According to SevenNet-l3i5 (machine-learned potential), SnGe2Si [Cm] has a formation enthalpy of 0.06 eV atom⁻¹.

At the WC level, the (10-10) surface of NbMo2 [P-3m1] (7.7 Å slab) shows a DOS near EF (about ±0.2 eV) of 0.843 states/eV per atom.